Simulation summary

Task: estimate the r2SCAN-D4//PBE0-D3(BJ) result for the gas-phase reaction ZnCl(NHtBu) → ZnCl(NH2) + Me2C=CH2 (remark: not checked against measurements).
Answer: ΔrH(298 K) 63.1 kJ mol⁻¹

Task: estimate the scalar-relativistic ωB97M-V result for a single gas-phase pair of neutral C and N atoms (zero of energy at infinitely separated atoms, lowest electronic state obtained) (remark: not checked against measurements).
Answer: potential energy of interaction with the atoms 0.6 Å apart 67.68 eV, potential energy of interaction with the atoms 0.7 Å apart 30.23 eV, potential energy of interaction with the atoms 0.8 Å apart 9.881 eV, potential energy of interaction with the atoms 0.9 Å apart -0.624 eV and potential energy of interaction with the atoms 1 Å apart -5.569 eV